Hf$_{5}$Ta (P-62m, No. 189); HSE12s+SOC; density of states within about 0.2 eV of the Fermi level: 0.887 states/eV per atom